Crystal	Case	Theory	Remark	Si 2p core-level shift relative to the same atom in the defect-free structure [eV]
orthorhombic HfO₂(100)/amorphous SiO₂ stack	Si atom (bonded to 4 O at 1.60 to 1.67 Å; 2.3 Å from the defect's centre; 1.7 Å into the amorphous SiO2 from the interface) at interstitial H (charge +1; 1.4 Å into the amorphous SiO2 from the interface) in a stack	HSE06 ΔSCF	atoms' shifts narrowly missed their lab check; one small model of the interface; the frozen core made Si's shifts 12% too large in test molecules	1.31